Hf2MoMnAl2 in Amm2, (010) biaxial strain, ε = +2%
functional: PBE
longest distance from Mo to its first shell of neighbours: 3.100 Å
strain normal to the (010) plane: -1.365 %

MoCr2Si6 in C222, -0.5% biaxial strain in the (001) plane
functional: PBE
longest distance from Mo to its first shell of neighbours: 2.583 Å
strain normal to the (001) plane: 0.274 %

NbWMoS6 in Cm, +3% biaxial strain in the (010) plane
functional: r²SCAN+D3(BJ)
longest distance from Mo to its first shell of neighbours: 2.431 Å
strain normal to the (010) plane: -0.732 %

Nb3Mo3PtAl in Pmm2, uniaxial strain ε = -1% along [100]
functional: PBEsol
longest distance from Mo to its first shell of neighbours: 3.108 Å
mean transverse strain: 0.251 %

ordered Mo0.5W0.5O3 in Amm2, (001) biaxial strain, ε = +0.8%
functional: PBEsol
longest distance from Mo to its first shell of neighbours: 1.896 Å
strain normal to the (001) plane: -0.762 %

ordered W0.5Mo0.5 in Cmmm
functional: LDA
longest distance from Mo to its first shell of neighbours: 2.713 Å

ordered TaW0.25Mo0.75N2 in C2/m, (010) biaxial strain, ε = +0.75%
functional: r2SCAN
longest distance from Mo to its first shell of neighbours: 2.233 Å
strain normal to the (010) plane: -0.579 %

ordered W0.5Mo0.5N in Pmm2, (010) biaxial strain, ε = -1%
functional: PBE
longest distance from Mo to its first shell of neighbours: 2.227 Å
strain normal to the (010) plane: 0.632 %

Ti3MoSi2C6 in C2, (001) biaxial strain, ε = -1%
functional: r2SCAN
longest distance from Mo to its first shell of neighbours: 2.005 Å
strain normal to the (001) plane: 1.172 %

W2MoReS8 in Cm, (100) biaxial strain, ε = -1%
functional: PBE+D3(BJ)
longest distance from Mo to its first shell of neighbours: 2.400 Å
strain normal to the (100) plane: 0.423 %

ordered Mo0.25W0.75S2 in Imm2, uniaxial strain ε = -1.2% along [001]
functional: PBE+D3(BJ)
longest distance from Mo to its first shell of neighbours: 2.401 Å
mean transverse strain: 0.208 %

MoPtNiAl3 in Amm2, uniaxial strain ε = -2.4% along [100]
functional: r2SCAN
longest distance from Mo to its first shell of neighbours: 2.972 Å
mean transverse strain: 1.000 %

W2MoO9 in Cmmm, (001) biaxial strain, ε = -1.6%
functional: PBEsol
longest distance from Mo to its first shell of neighbours: 1.905 Å
strain normal to the (001) plane: 0.187 %

Mo3ReS8 in Imm2, +2.4% uniaxial strain along [100]
functional: PBE+D3(BJ)
longest distance from Mo to its first shell of neighbours: 2.424 Å
mean transverse strain: -0.546 %

Mo7CrN8 in Pmm2, (001) biaxial strain, ε = -1.2%
functional: PBEsol
longest distance from Mo to its first shell of neighbours: 2.201 Å
strain normal to the (001) plane: 0.832 %

W5Mo2 in C2/m, (010) biaxial strain, ε = -1.6%
functional: PBE
longest distance from Mo to its first shell of neighbours: 2.764 Å
strain normal to the (010) plane: 1.470 %